- CsO [Fm-3m], at 1 GPa: MACE-MPA-0 (machine-learned potential) enthalpy difference with respect to the Immm structure 389.9 meV/atom